DFT results

Ga$_{6}$ZrMg (No. 123), neutral antisite Mg on the Ga sublattice (site 1 of 2), 32-atom cell by GGA-PBEsol => electronic DOS in a window of about ±0.4 eV centered on the Fermi energy 0.367 states/eV per atom
HgMnRb$_{2}$Cl$_{6}$(100) slab (No. 225), 10.8 Å film by HSE (remark: not the ground state) => E$_{vac}$ − E$_{VBM}$ 6.66 eV
Zn$_{3}$Hf$_{2}$(001) slab (No. 63), 6.3 Å film by r²SCAN => surface energy γ 1.84 J/m^2
BiLaLi$_{2}$Se$_{4}$ (No. 10), P substitutional on Se (next to 2 Bi, 1 La and 3 Li), 1 in 16 by r2SCAN+D3(BJ) => computed maximum gap around the Fermi energy 1.632 eV, computed energy of the lowest unoccupied state relative to the highest occupied state 0.000 eV
WC-type tungsten mononitride, Zn substitutional on W, 1 in 18 by GGA-PBEsol => electronic DOS in a window of about ±0.4 eV centered on the Fermi energy 0.464 states/eV per atom
CuScY(110) slab (No. 107), 11.7 Å film by HSE => computed bandgap energy 0.00 eV
AlRh$_{2}$Mo(110) slab (No. 123), 4.0 Å film by r2SCAN+D3(BJ)+SOC => electronic DOS in a window of about ±0.2 eV centered on the Fermi energy 1.017 states/eV per atom
MoWS$_{4}$, neutral antisite S on the W sublattice in a sheet, 24-atom cell by DFT-LDA => E$_{vac}$ − E$_{VBM}$ 5.77 eV
TiCu4 (Pnma), (100) surface, 4.5 Å film by r2SCAN+D3(BJ) => surface energy γ 2.22 J/m^2
SrHOI (No. 12), neutral Sr vacancy, 32-atom cell, from the pure elements by r²SCAN (remark: doubtful: it includes the strain energy of another functional's geometry) => formation energy E$_{f}$ 9.38 eV
Al$_{4}$Ni$_{2}$MoTi (No. 25), Nb substitutional on Mo, 1 in 4 by r²SCAN => electronic DOS in a window of about ±0.4 eV centered on the Fermi energy 0.648 states/eV per atom
Zr3W3Al2C4 (P3m1), Ti substituting for Zr (site 2 of 3), 1 in 12 by r²SCAN => substitution energy E$_{sub}$ -0.06 eV
LaAcS$_{4}$(010) slab (No. 8), 7.7 Å film by r²SCAN => conduction band minimum below the vacuum level 2.76 eV
BaScAu (P4/nmm), (101) surface, 12.1 Å film by HSE03+SOC => electronic DOS in a window of about ±0.2 eV centered on the Fermi energy 1.066 states/eV per atom
V3SiC (Cmcm), (110) surface, 5.8 Å film by r²SCAN => average nearest-neighbor distance 2.034 Å, film thickness t from the outermost nuclear positions 4.977 Å, shortest interatomic distance d$_{min}$ 1.897 Å
Cs2Rb2OAt2 (I4/mmm), (100) surface, 14.2 Å film by HSE => computed minimum vertical band gap 1.714 eV